{"compound": "C₁₀H₂₃NOZn", "space_group": "P1̄", "method": "r2SCAN+rVV10", "band-gap shift per unit pressure [meV/GPa]": 232, "theoretical volume deformation potential of the band gap aV [eV]": -2.37, "theoretical volume deformation potential of the minimum direct band gap [eV]": -2.37, "bulk modulus (K) [GPa]": 10.2}